{"compound": "polar orthorhombic HfO2", "space_group": "Pca21", "system": "N_O-N_O associate, charge +3, spin 1/2, on the O site with 3 Hf at a mean 2.10 Å and the O site with 4 Hf at a mean 2.18 Å, about C1 symmetry, nucleus: Hf with 6 O at 1.96 to 2.35 Å and 2 N at 2.21 to 2.70 Å, 2.7 Å from the atom with the most spin", "method": "DD-PBE0 on HSE06 geometries", "remark": "the electron may be partly the host's own", "spin-up minus spin-down electron count in the atom's Voronoi cell [electrons]": 0.031}
{"compound": "4H-CSi", "system": "Si_C-Ti_Si associate, 4H polytype, charge -1, spin 1/2, on the quasi-cubic site of C and the quasi-cubic site of Si, about Cs symmetry, nucleus: Si with 4 C at 1.84 to 1.89 Å, 3.16 Å from the atom with the most spin, mean of 2 alike", "method": "DD-PBE0 on HSE06 geometries", "spin-up minus spin-down electron count in the atom's Voronoi cell [electrons]": 0.006}
{"compound": "tetragonal rutile O2Sn", "system": "Ga_Sn-Ta_Sn associate, charge +1, spin 1/2, about Cs symmetry, nucleus: Sn with 6 O at 2.00 to 2.19 Å, 2.19 Å from the atom with the most spin", "method": "HSE06", "spin-up minus spin-down electron count in the atom's Voronoi cell [electrons]": -0.006, "s contribution to the site's PAW-sphere spin magnetisation [electrons]": -0.003, "N_p↑ − N_p↓ in the atom's PAW sphere [electrons]": -0.006, "d-orbital spin population in the atom's PAW sphere [electrons]": -0.003, "f-electron spin density integrated over the atomic PAW sphere [electrons]": 0.001}
{"compound": "bixbyite O3Y2", "system": "F_O-Hf_Y associate, charge -2, spin 1, on the Y site with 6 O at a mean 2.28 Å, about C1 symmetry, nucleus: Hf with 5 O at 2.09 to 2.24 Å, part of the defect, 3.72 Å from the atom with the most spin", "method": "DD-PBE0 on HSE06 geometries", "spin-up minus spin-down electron count in the atom's Voronoi cell [electrons]": 0.136}
{"compound": "monoclinic O2Zr", "space_group": "P21/c", "system": "Cl_O-F_i associate, charge -1, spin 1/2, on the O site with 3 Zr at a mean 2.09 Å, about C1 symmetry, nucleus: Zr with 7 O at 2.05 to 2.28 Å, 5.63 Å from the atom with the most spin", "method": "r²SCAN on HSE06 geometries", "spin-up minus spin-down electron count in the atom's Voronoi cell [electrons]": 0.004}
{"compound": "Si-I", "system": "Bi_Si-C_Si associate, charge 0, spin 1/2, about C3v symmetry, nucleus: Si with 4 Si at 2.35 to 2.36 Å, 8.14 Å from the atom with the most spin, mean of 3 alike", "method": "HSE06", "spin-up minus spin-down electron count in the atom's Voronoi cell [electrons]": 0.015, "s contribution to the site's PAW-sphere spin magnetisation [electrons]": 0.002, "N_p↑ − N_p↓ in the atom's PAW sphere [electrons]": 0.003, "d-orbital spin population in the atom's PAW sphere [electrons]": 0.001}
{"compound": "zinc-blende InP", "space_group": "F-43m", "system": "Ga on P's site, charge 0, spin 1, about C3v symmetry, nucleus: In with 4 P at 2.55 to 2.56 Å, 6.55 Å from the atom with the most spin, mean of 3 alike", "method": "PBEsol on HSE06 geometries", "remark": "the ground state is unsure", "spin-up minus spin-down electron count in the atom's Voronoi cell [electrons]": 0.008}
{"compound": "zinc-blende GaP", "system": "Mg_Ga-O_P associate, charge -1, spin 1/2, about Cs symmetry, nucleus: Ga with 4 P at 2.36 to 2.37 Å, 3.9 Å from the atom with the most spin", "method": "PBEsol on HSE06 geometries", "spin-up minus spin-down electron count in the atom's Voronoi cell [electrons]": 0.019}